Calculated properties

[PBEsol ΔSCF on r2SCAN+rVV10 geometries] clean bixbyite In2O3(111) surface, surface O atom (bonded to 3 In, and to Si of the adsorbate; 0.2 Å above the adsorbate-free surface's top heavy atom) beside reacted SiMe3Cl (split into C3H9Si (on O) and Cl (on In)), surface coverage 0.56 nm⁻² (remark: its lab check passed, but had no case like this; other products may be lower): oxygen 1s ionisation energy referred to the adsorbate-free surface's vacuum level after calibration against a single measured line = 535.99 eV, O 1s CLS relative to the substrate component = 0.89 eV
[HSE06 ΔSCF on r2SCAN+rVV10 geometries] α-cristobalite SiO2(101) with 4.9 single silanols per nm², surface O atom (bonded to H and Si, and to Zr of the adsorbate; 0.1 Å above the adsorbate-free surface's top heavy atom; one of 2 alike) beside intact adsorbed ZrF4, coverage 0.61 per nm² (remark: its lab check passed, but had no case like this): oxygen 1s ionisation energy referred to the adsorbate-free surface's vacuum level after calibration against a single measured line = 539.65 eV, O 1s CLS relative to the substrate component = 1.70 eV
[HSE06 ΔSCF on r2SCAN+rVV10 geometries] non-crystalline HfO2 carrying 6.7 OH per nm² of surface, surface O atom (bonded to 3 Hf, and to Cl of the adsorbate; 2.5 Å below the adsorbate-free surface's top heavy atom) beside intact adsorbed ClF3, surface coverage 0.84 nm⁻² (remark: its lab check passed, but had no case like this; one small patch, and a learned potential made the glass; at best metastable, as a reacted form is lower): oxygen 1s ionisation energy referred to the adsorbate-free surface's vacuum level after calibration against a single measured line = 535.17 eV, O 1s CLS relative to the substrate component = 0.82 eV
[HSE06 ΔSCF on r2SCAN+rVV10 geometries] hydroxylated α-Al2O3(0001), with 15.3 bridging OH per nm², surface O atom (bonded to H and 2 Al, and to Al of the adsorbate; donating 2 H bonds to O; 0.1 Å above the adsorbate-free surface's top heavy atom) beside intact adsorbed AlMe2Cl, coverage 0.73 per nm² (remark: its lab check passed, but had no case like this): oxygen 1s ionisation energy referred to the adsorbate-free surface's vacuum level after calibration against a single measured line = 536.39 eV, O 1s CLS relative to the substrate component = 2.23 eV
[r2SCAN ΔSCF] O-enriched TiN(001)/monoclinic HfO2(010)/TiN(001) heterostructure (O excess of 3.7 nm⁻²), O atom (bonded to 1 Al at 1.87 Å, 2 Hf at 2.08 to 2.56 Å and 1 Ti at 2.08 Å; bonded to the added Al; 2.0 Å into the monoclinic HfO2(010) from the electrode's outer plane) at Al on N's site (2.4 Å into the monoclinic HfO2(010) from the electrode's outer plane) in a stack (remark: atoms' shifts narrowly missed their lab check; one small model of the interface; includes a wider rearrangement of the stack; atoms move off their sites; the oxide's binding energies are probably too high): E_B(O 1s) relative to E_F, calibrated to one measured peak = 531.17 eV
[HSE06 ΔSCF on r2SCAN+rVV10 geometries] bare rutile-phase SnO2 (110) substrate, surface O atom (bonded to 3 Sn; 2.6 Å below the surface's top heavy atom; one of 6 alike) (remark: its lab check passed, but had no case like this): vacuum-referenced O 1s core-level binding energy calibrated against one experimental peak = 536.45 eV, O 1s CLS relative to the substrate component = -0.55 eV
[RPBE ΔSCF on r2SCAN+rVV10 geometries] bare, unpassivated (001) surface of the C54 polymorph of TiSi2, O atom (bonded to C, and to Si and Ti of the surface) of intact adsorbed HCOOH, surface coverage 0.64 nm⁻² (remark: its lab check passed, but had no case like this; the thin slab distorts; the surface is metastable, as it has a lower form): E_B(O 1s) (E_F = 0, calibrated to one experimental line) = 532.08 eV
[LAK ΔSCF on r2SCAN geometries] monoclinic HfO2(001) between TaN(001) electrodes, O atom (bonded to 2 Hf at 1.98 to 2.19 Å and 1 Ta at 2.09 Å; 3.0 Å from the defect's centre; 2.0 Å into the monoclinic HfO2(001) from the electrode's outer plane) at O on N's site (in the electrode's outer plane) in a stack (remark: atoms' shifts narrowly missed their lab check; one small model of the interface; the stack has a lower, rebuilt form; the oxide's binding energies are probably too high): E_B(O 1s) relative to E_F, calibrated to one measured peak = 531.48 eV
[r2SCAN ΔSCF on r2SCAN+rVV10 geometries] Si(100)-(2×1), with one OH and one H on each dimer, and every OH on the same side of the row, O atom (in O3Ru; bonded to Ru, and to 2 Si of the surface; one of 2 alike) of reacted RuO4 (split into O2Ru (on Si) and 2 × O (on Si)), coverage 0.85 per nm² (remark: its lab check passed, but had no case like this; other products may be lower): oxygen 1s ionisation energy referred to the adsorbate-free surface's vacuum level after calibration against a single measured line = 535.99 eV
[r2SCAN ΔSCF on r2SCAN+rVV10 geometries] bare Pd(111), O atom (in ClMoO2; bonded to Mo, and to Pd of the surface) of the adsorbed product of the step MoO2Cl2 → MoO2Cl* + Cl*, coverage 0.95 per nm² (remark: its lab check passed, but had no case like this; the product may have lower forms): E_B(O 1s) (E_F = 0, calibrated to one experimental line) = 529.70 eV
[LAK ΔSCF on r2SCAN geometries] a-HfO2/a-SiO2 capacitor with TiN(001) top and bottom electrodes and an extra 1.7 O atoms per nm², O atom (bonded to 1 H at 0.99 Å, 1 Si at 1.67 Å and 1 Ti at 2.19 Å; bonded to the added H; 2.1 Å into the amorphous SiO2 from the electrode's outer plane) at interstitial H (2.3 Å into the amorphous SiO2 from the electrode's outer plane) in a stack (remark: atoms' shifts narrowly missed their lab check; one small model of the interface; the oxide's binding energies are probably too high): E_B(O 1s) relative to E_F, calibrated to one measured peak = 533.42 eV
[PBEsol ΔSCF on r2SCAN+rVV10 geometries] hydroxyl-covered monoclinic ZrO2(-111) with a bridging OH density of 4.5 × 10¹⁴ cm⁻², O atom (in C2H3O2; bonded to C; accepting 2 H bonds from O) of reacted acetic acid (split into C2H3O2 (on Zr) and H (on O)), surface coverage 0.75 nm⁻² (remark: its lab check passed, but had no case like this; other products may be lower): oxygen 1s ionisation energy referred to the adsorbate-free surface's vacuum level after calibration against a single measured line = 536.54 eV, O 1s CLS relative to the substrate component = 1.71 eV
[RPBE ΔSCF on r2SCAN+rVV10 geometries] bare Ru(0001) slab, O atom (in CO; bonded to C; one of 2 alike) of the adsorbed product of the step Co(C5H5)(CO)* → Co(C5H5)* + CO* (earlier: CoCp(CO)2 dissociates at its bond to CO), surface coverage 0.99 nm⁻² (remark: its lab check passed, but had no case like this; not fully relaxed in its magnetic state; may be in another magnetic state; the product may have lower forms): E_B(O 1s) (E_F = 0, calibrated to one experimental line) = 531.73 eV
[r2SCAN ΔSCF on r2SCAN+rVV10 geometries] O-covered Ir(111) (0.25 ML, fcc sites, 2×2), O atom (bonded to C and Mo) of intact adsorbed Mo(CO)6, surface coverage 0.98 nm⁻² (remark: its lab check passed, but had no case like this; partly dissociated, with a bond stretched by over 18%; at best metastable, as a reacted form is lower; a bond of the surface opens): E_B(O 1s) (E_F = 0, calibrated to one experimental line) = 532.65 eV
[r2SCAN ΔSCF on r2SCAN+rVV10 geometries] bare Mo(110), O atom (bonded to N, and to Mo of the surface) of intact adsorbed N2O, coverage 0.89 per nm² (remark: at best metastable, as a reacted form is lower): E_B(O 1s) (E_F = 0, calibrated to one experimental line) = 530.65 eV
[PBEsol ΔSCF on r2SCAN+rVV10 geometries] ZnO(0001) (wurtzite, hydroxylated, 5.6 bridging OH/nm²), surface O atom (bonded to 2 H and Zn; donating an H bond to F, donating an H bond to O; 0.6 Å above the adsorbate-free surface's top heavy atom) beside reacted HF (split into F (on Zn) and H (on O)), surface coverage 0.92 nm⁻² (remark: its lab check passed, but had no case like this; the slab has an unscreened polarization field; the slab's own field lowers the top's lines by roughly 0.2 eV against the substrate's; other products may be lower): oxygen 1s ionisation energy referred to the adsorbate-free surface's vacuum level after calibration against a single measured line = 535.78 eV, O 1s CLS relative to the substrate component = 2.25 eV